We ran r2SCAN+rVV10 on an N atom (bonded to 2 C and Hf) of intact adsorbed Hf(NMe2)4 on bare MgO(100) (coverage 0.71 per nm²) and found that its bond length N-C is 1.45 Å, its bond length N-Hf is 2.09 Å and its height above the adsorbate-free surface's top heavy atom is 4.6 Å.

When an N atom (bonded to 2 C and Sn, and to Mo of the surface; one of 2 alike) of intact adsorbed Sn(NMe2)4 on half-monolayer (2×1) phase of O in triply coordinated sites on Mo(110) (coverage 0.89 × 10¹⁴ cm⁻²) is calculated with r2SCAN+rVV10, the bond length N-C is 1.48 Å, the bond length N-Sn is 2.21 Å, the bond length N-Mo (to the surface) is 2.30 Å and the height above the adsorbate-free surface's top heavy atom is 1.3 Å.